{"formula": "interstitial F at the coincidence interface of C54 TiSi2(001) with N-terminated wurtzite AlN(000-1)", "case": "most stable interstitial site that displaces no host atom, one solute atom per 0.79 nm², matched at 4:9 surface cells, rotated by 0.1°, AlN strained by 2.5% and 1.9%, with a the shortest axis and c the longest", "xc": "DFT (r2SCAN)", "remark": "not checked against measurements; an idealized interface, with no sites tried inside the AlN", "segregation energy from the TiSi2 lattice interior, interstitial reference site (negative = stable segregation) [eV]": -3.13}